First-principles data

Crystal & Case & Functional & Remark & Result \\
\hline
SiGe (F-43m) at a substitutional Al doping level of 7.3×10²⁰ cm⁻³ (Si-site dopant fraction x = 3.12%) & periodically doped ordered alloy, neutral impurities, r2SCAN cell parameters from before doping, excluding SOC & r2SCAN & the same calculation in HSE06 missed its lab check & optical effective mass (undoped host with as many holes in rigid bands) 0.317 m_e; unscreened plasma energy (undoped host with as many holes in rigid bands) 1.78 eV \\
hexagonal 2H-MoSe$_2$ (P63/mmc) with Se sites 1.56% occupied by Br (5.0×10²⁰ dopants/cm³) & layered bulk crystal, periodic neutral dopants, pristine r2SCAN+rVV10 cell, no SOC & LAK on r2SCAN+rVV10 geometries & the same calculation in HSE06 missed its lab check & optical effective mass (undoped host with as many electrons in rigid bands) 0.668 m_e; unscreened plasma energy (undoped host with as many electrons in rigid bands) 1.02 eV \\
Al-doped Si (Fd-3m, 2.3×10²⁰ cm⁻³, 0.463 at.% substitutional Al) & periodic neutral impurities, r2SCAN lattice of the undoped host, spin-orbit coupling neglected & TASK on r2SCAN geometries & the same calculation in HSE06 missed its lab check & optical effective mass (undoped host with as many holes in rigid bands) 0.305 m_e; unscreened plasma energy (undoped host with as many holes in rigid bands) 1.02 eV \\
SiGe (F-43m) at a substitutional In doping level of 2.2×10²⁰ cm⁻³ (Ge-site dopant fraction x = 0.926%) & periodically doped ordered alloy, neutral impurities, r2SCAN cell parameters from before doping, excluding SOC & r2SCAN & the same calculation in HSE06 missed its lab check & optical effective mass (undoped host with as many holes in rigid bands) 0.288 m_e; unscreened plasma energy (undoped host with as many holes in rigid bands) 1.02 eV \\
Si3Ge (P-4m2) with As on 12.5% of the Ge sites (1.5×10²¹ cm⁻³) & ordered alloy, periodic array of neutral dopants, at the undoped r2SCAN lattice, no spin-orbit coupling & TASK on r2SCAN geometries & the same calculation in HSE06 missed its lab check & optical effective mass (undoped host with as many electrons in rigid bands) 0.453 m_e; unscreened plasma energy (undoped host with as many electrons in rigid bands) 2.14 eV \\
SiGe (F-43m) at a substitutional P doping level of 7.3×10²⁰ cm⁻³ (Si-site dopant fraction x = 3.12%) & periodically doped ordered alloy, neutral impurities, r2SCAN cell parameters from before doping, excluding SOC & r2SCAN & the same calculation in HSE06 missed its lab check & optical effective mass (undoped host with as many electrons in rigid bands) 0.370 m_e; unscreened plasma energy (undoped host with as many electrons in rigid bands) 1.65 eV \\
Si3Ge (P-4m2) with In on 0.694% of the Si sites (2.5×10²⁰ cm⁻³) & ordered alloy, periodic array of neutral dopants, site beside 2 Si and 2 Ge, at the undoped r2SCAN lattice, site symmetry mm2, no spin-orbit coupling & r2SCAN & the same calculation in HSE06 missed its lab check; another form is close in energy, and other methods may prefer it & optical effective mass (undoped host with as many holes in rigid bands) 0.317 m_e; unscreened plasma energy (undoped host with as many holes in rigid bands) 1.05 eV \\
Si$_3$Ge (space group P-4m2) with 4.17% of the Si atoms replaced by Al (1.5×10²¹ cm⁻³) & ordered alloy, periodic array of neutral dopants, site beside 2 Si and 2 Ge, at the undoped r2SCAN lattice, site symmetry mm2, no spin-orbit coupling & TASK on r2SCAN geometries & the same calculation in HSE06 missed its lab check; another form is close in energy, and other methods may prefer it & optical effective mass (undoped host with as many holes in rigid bands) 0.344 m_e; unscreened plasma energy (undoped host with as many holes in rigid bands) 2.46 eV \\
SiGe (F-43m) with Ga on 3.7% of the Si sites (8.7×10²⁰ cm⁻³) & ordered alloy, periodic array of neutral dopants, at the undoped r2SCAN lattice, no spin-orbit coupling & LAK on r2SCAN geometries & the same calculation in HSE06 missed its lab check & optical effective mass (undoped host with as many holes in rigid bands) 0.342 m_e; unscreened plasma energy (undoped host with as many holes in rigid bands) 1.87 eV \\
3C-SiC (F-43m) with As on 1.56% of the Si sites (7.6×10²⁰ cm⁻³) & periodic array of neutral dopants, at the undoped r2SCAN lattice, no spin-orbit coupling & r2SCAN & the same calculation in HSE06 missed its lab check & optical effective mass (undoped host with as many electrons in rigid bands) 0.343 m_e; unscreened plasma energy (undoped host with as many electrons in rigid bands) 1.74 eV \\
4H polytype of SiC (P6₃mc) with antimony substituted for 2.78% of its silicon atoms (1.3×10²¹ dopants per cm³) & neutral impurity under periodic boundary conditions, cubic-like (k) site surrounded by 4 C, site-symmetry group 3m, cell held at the undoped r2SCAN lattice, without spin-orbit coupling & r2SCAN & the same calculation in HSE06 missed its lab check; another form is close in energy, and other methods may prefer it & optical effective mass (undoped host with as many electrons in rigid bands) 0.443 m_e; unscreened plasma energy (undoped host with as many electrons in rigid bands) 2.04 eV \\
zinc-blende SiC (3C, F-43m) with 6.25% N substitution on the C sublattice (3.0×10²¹ dopants/cm³) & periodic neutral impurities, r2SCAN lattice of the undoped host, spin-orbit coupling neglected & TASK on r2SCAN geometries & the same calculation in HSE06 missed its lab check & optical effective mass (undoped host with as many electrons in rigid bands) 0.385 m_e; unscreened plasma energy (undoped host with as many electrons in rigid bands) 3.29 eV \\
SiGe (F-43m) with Bi on 3.12% of the Ge sites (7.3×10²⁰ cm⁻³) & ordered alloy, periodic array of neutral dopants, at the undoped r2SCAN lattice, no spin-orbit coupling & LAK on r2SCAN geometries & the same calculation in HSE06 missed its lab check & optical effective mass (undoped host with as many electrons in rigid bands) 0.376 m_e; unscreened plasma energy (undoped host with as many electrons in rigid bands) 1.64 eV \\
SiGe (F-43m) with Al on 3.12% of the Ge sites (7.3×10²⁰ cm⁻³) & ordered alloy, periodic array of neutral dopants, at the undoped r2SCAN lattice, no spin-orbit coupling & HSE06 on r2SCAN geometries & this method missed its lab check & optical effective mass (undoped host with as many holes in rigid bands) 0.323 m_e; unscreened plasma energy (undoped host with as many holes in rigid bands) 1.77 eV \\
4H-SiC (P63mc) with As on 2.78% of the C sites (1.3×10²¹ cm⁻³) & periodic array of neutral dopants, site beside 4 Si (hexagonal), at the undoped r2SCAN lattice, site symmetry 3m, no spin-orbit coupling & HSE06 on r2SCAN geometries & this method missed its lab check; another form is close in energy, and other methods may prefer it & optical effective mass (undoped host with as many electrons in rigid bands) 0.433 m_e; unscreened plasma energy (undoped host with as many electrons in rigid bands) 2.07 eV \\
4H-SiC (P63mc) with N on 1.56% of the C sites (7.6×10²⁰ cm⁻³) & periodic array of neutral dopants, site beside 4 Si (quasi-cubic), at the undoped r2SCAN lattice, site symmetry 3m, no spin-orbit coupling & LAK on r2SCAN geometries & the same calculation in HSE06 missed its lab check; another form is close in energy, and other methods may prefer it & optical effective mass (undoped host with as many electrons in rigid bands) 0.433 m_e; unscreened plasma energy (undoped host with as many electrons in rigid bands) 1.55 eV \\
Si$_3$Ge (space group P-4m2) with 12.5% of the Ge atoms replaced by Te (1.5×10²¹ cm⁻³) & periodically doped ordered alloy, neutral impurities, r2SCAN cell parameters from before doping, excluding SOC & HSE06 on r2SCAN geometries & this method missed its lab check; the sampled k-points may miss some valleys & optical effective mass (undoped host with as many electrons in jellium) 0.422 m_e; unscreened plasma energy (undoped host with as many electrons in jellium) 3.14 eV \\
SiGe (F-43m) with In on 3.12% of the Ge sites (7.3×10²⁰ cm⁻³) & ordered alloy, periodic array of neutral dopants, at the undoped r2SCAN lattice, no spin-orbit coupling & r2SCAN & the same calculation in HSE06 missed its lab check & optical effective mass (undoped host with as many holes in rigid bands) 0.317 m_e; unscreened plasma energy (undoped host with as many holes in rigid bands) 1.78 eV \\
SiGe (F-43m) with Tl on 6.25% of the Si sites (1.5×10²¹ cm⁻³) & ordered alloy, periodic array of neutral dopants, at the undoped r2SCAN lattice, no spin-orbit coupling & r2SCAN & the same calculation in HSE06 missed its lab check & optical effective mass (undoped host with as many holes in rigid bands) 0.347 m_e; unscreened plasma energy (undoped host with as many holes in rigid bands) 2.41 eV \\
Si$_3$Ge:Sb (P-4m2, [Sb] = 7.5×10²⁰ cm⁻³, 2.08% of Si sites) & ordered alloy, periodic array of neutral dopants, site beside 2 Si and 2 Ge, at the undoped r2SCAN lattice, site symmetry mm2, no spin-orbit coupling & r2SCAN & the same calculation in HSE06 missed its lab check; another form is close in energy, and other methods may prefer it & optical effective mass (undoped host with as many electrons in rigid bands) 0.444 m_e; unscreened plasma energy (undoped host with as many electrons in rigid bands) 1.53 eV \\
hexagonal 2H-WS$_2$ (P63/mmc) with S sites 2.08% occupied by N (7.7×10²⁰ dopants/cm³) & layered bulk crystal, periodic neutral dopants, pristine r2SCAN+rVV10 cell, no SOC & r2SCAN on r2SCAN+rVV10 geometries & the same calculation in HSE06 missed its lab check & optical effective mass (undoped host with as many holes in rigid bands) 0.791 m_e; unscreened plasma energy (undoped host with as many holes in rigid bands) 1.16 eV \\
Si3Ge (P-4m2) with Ga on 2.08% of the Ge sites (2.5×10²⁰ cm⁻³) & ordered alloy, periodic array of neutral dopants, at the undoped r2SCAN lattice, no spin-orbit coupling & r2SCAN & the same calculation in HSE06 missed its lab check & optical effective mass (undoped host with as many holes in rigid bands) 0.317 m_e; unscreened plasma energy (undoped host with as many holes in rigid bands) 1.05 eV \\
SiGe (F-43m) at a substitutional Bi doping level of 3.7×10²⁰ cm⁻³ (Ge-site dopant fraction x = 1.56%) & periodically doped ordered alloy, neutral impurities, r2SCAN cell parameters from before doping, excluding SOC & TASK on r2SCAN geometries & the same calculation in HSE06 missed its lab check & optical effective mass (undoped host with as many electrons in rigid bands) 0.323 m_e; unscreened plasma energy (undoped host with as many electrons in rigid bands) 1.25 eV \\
2H-MoSe2 (P63/mmc) with V on 3.12% of the Mo sites (5.0×10²⁰ cm⁻³) & bulk layered crystal, periodic array of neutral dopants, at the undoped r2SCAN+rVV10 lattice, no spin-orbit coupling & LAK on r2SCAN+rVV10 geometries & the same calculation in HSE06 missed its lab check; the sampled k-points may miss some valleys & optical effective mass (undoped host with as many holes in jellium) 0.988 m_e; unscreened plasma energy (undoped host with as many holes in jellium) 0.839 eV \\